DFT results

gas-phase reaction AlCpMe2 → AlCpMe + Me by a collision-limit estimate on r²SCAN-D4//PBE0-D3(BJ) (remark: not checked against measurements) → log10 of an upper bound on the high-pressure rate constant in s⁻¹ at 200 °C -14.8, log10 of an upper bound on the high-pressure rate constant in s⁻¹ at 300 °C -9.0, log10 of an upper bound on the high-pressure rate constant in s⁻¹ at 400 °C -5.0
gas-phase reaction WBr3 → WBr2 + Br by a collision-limit estimate on PBE0-D3(BJ) (remark: not checked against measurements; a ground state's spin is unsure) → log10 of an upper bound on the high-pressure rate constant in s⁻¹ at 200 °C -23.1, log10 of an upper bound on the high-pressure rate constant in s⁻¹ at 300 °C -16.1, log10 of an upper bound on the high-pressure rate constant in s⁻¹ at 400 °C -11.2
gas-phase reaction Sn(OEt)2 → Sn(OEt) + OEt by a collision-limit estimate on PBE0-D3(BJ) (remark: not checked against measurements) → log10 of an upper bound on the high-pressure rate constant in s⁻¹ at 200 °C -15.9, log10 of an upper bound on the high-pressure rate constant in s⁻¹ at 300 °C -9.7, log10 of an upper bound on the high-pressure rate constant in s⁻¹ at 400 °C -5.2
the gas-phase reaction Hf(SiMe3)(OMe)3 → Hf(OMe)3 + SiMe3 by a collision-limit estimate on r²SCAN-D4//PBE0-D3(BJ) (remark: not checked against measurements) → log10 of an upper bound on the high-pressure rate constant in s⁻¹ at 200 °C -6.2, log10 of an upper bound on the high-pressure rate constant in s⁻¹ at 300 °C -1.5, log10 of an upper bound on the high-pressure rate constant in s⁻¹ at 400 °C 1.8